Simulation summary

GeSiN₂O (space group No. 8) (under biaxial strain of -2.4% in the (100) plane, other dimensions fixed) was studied in PBE, where its strain energy equals 14.29 meV/atom and its ⟨σ∥⟩ (tension positive) equals -6.939 GPa.
Ba2PbSnO6 (space group P4/mmm) (+1% biaxial strain in the (001) plane) was studied in SevenNet-l3i5 (machine-learned potential), where its strain energy equals 2.358 meV/atom and its ⟨σ∥⟩ (tension positive) equals 2.373 GPa.
CoAgCu3 (space group I4mm) (+1.6% biaxial strain in the (001) plane) was studied in PET-OMat-S (machine-learned potential), where its strain energy equals 1.991 meV/atom and its ⟨σ∥⟩ (tension positive) equals 1.481 GPa.
InGa₂AlO₆ (space group No. 8) (-3% strain along the [100] axis, no transverse cell relaxation) was studied in SevenNet-l3i5 (machine-learned potential), where its strain energy equals 6.406 meV/atom and its uniaxial stress (tension positive) equals -6.050 GPa.
4H-ZnSe (+1.2% biaxial strain parallel to (0001)) was studied in Stillinger-Weber (force field), where its strain energy equals 2.359 meV/atom and its ⟨σ∥⟩ (tension positive) equals 1.396 GPa.
MgCdPI (space group No. 156) (-1% biaxial strain parallel to (0001)) was studied in r2SCAN+D3(BJ), where its strain energy equals 2.123 meV/atom and its ⟨σ∥⟩ (tension positive) equals -1.107 GPa.
smithsonite (ZnCO₃) (under biaxial strain of +2.25% in the (0001) plane, other dimensions fixed) was studied in MACE-MPA-0 (machine-learned potential), where its strain energy equals 9.202 meV/atom and its ⟨σ∥⟩ (tension positive) equals 6.332 GPa.
Within SevenNet-l3i5 (machine-learned potential), Ni₉Sn₂Sb (space group No. 139) ([100] axis strained uniaxially by +1.5%) is found to have a strain energy of 0.941 meV/atom and a uniaxial stress (tension positive) of 1.575 GPa.